Calculated properties

With HSE06@PBE, we obtain for monoclinic ordered Ga0.5Al0.5N (Cm) a calculated minimum direct energy gap of 4.049 eV.
With r2SCAN+rVV10, we obtain for tetragonal ordered Sn0.5Si0.5O2 (I41md) (biaxially strained by -2.4% in the (001) plane) a calculated minimum direct energy gap of 3.451 eV.